Computed values

r²SCAN gives monoclinic Ca1 K3 O6 Pu2 in C2/m, #12 a sizes of spin moments (with spin-orbit coupling, Pu) of 3.84 μB and a net spin moment (with spin-orbit coupling) of 8.70 μB per formula unit.

r²SCAN gives tetragonal Ni4 Pt5 Zn1 in P4/mmm, #123 a sizes of spin moments (with spin-orbit coupling, Ni) of 0.96 μB and a net spin moment (with spin-orbit coupling) of 5.08 μB per formula unit.

r2SCAN+rVV10 predicts that monoclinic Bi2 Cr1 Se4 in C2/m, #12 has a sizes of spin moments (with spin-orbit coupling, Cr) of 3.42 μB and a net spin moment (with spin-orbit coupling) of 3.87 μB per formula unit.

r2SCAN+U gives Rb2Zn3PuF12 in C2/m a sizes of spin moments (with spin-orbit coupling, Pu) of 3.46 μB and a net spin moment (with spin-orbit coupling) of 3.86 μB per formula unit.

r2SCAN+U predicts that cubic Ba2 O6 Ta1 W1 in Fm-3m, #225 has a sizes of spin moments (with spin-orbit coupling, W) of 1.37 μB.

r²SCAN predicts that monoclinic Cd2 Cu1 Np1 O6 in C2/m, #12 has a sizes of spin moments (with spin-orbit coupling, Cu) of 0.62 μB and a sizes of spin moments (with spin-orbit coupling, Np) of 0.96 μB.

r²SCAN gives orthorhombic Cu1 O2 Ra1 in Cmcm, #63 a sizes of spin moments (with spin-orbit coupling, Cu) of 0.45 μB.

r²SCAN gives orthorhombic Cu1 Pu1 S3 Tl1 in Cmcm, #63 a sizes of spin moments (with spin-orbit coupling, Pu) of 3.91 μB and a net spin moment (with spin-orbit coupling) of 3.86 μB per formula unit.

r²SCAN gives hexagonal Ga3 Hf2 Ru1 in P6_3/mmc, #194 a sizes of spin moments (with spin-orbit coupling, Hf) of 0.17 μB and a net spin moment (with spin-orbit coupling) of 0.57 μB per formula unit.

r²SCAN gives hexagonal Fe3 Sn1 Ta2 in P6_3/mmc, #194 a sizes of spin moments (with spin-orbit coupling, Ta) of 0.18 μB and a sizes of spin moments (with spin-orbit coupling, Fe) of 2.50 μB.

r2SCAN+U+rVV10 gives triclinic Br1 Fe1 I1 in P-1, #2 a sizes of spin moments (with spin-orbit coupling, Fe) of 3.53 μB.

r²SCAN gives tetragonal Co5 Hf4 Mg1 in P4/mmm, #123 a sizes of spin moments (with spin-orbit coupling, Hf) of 0.19 μB.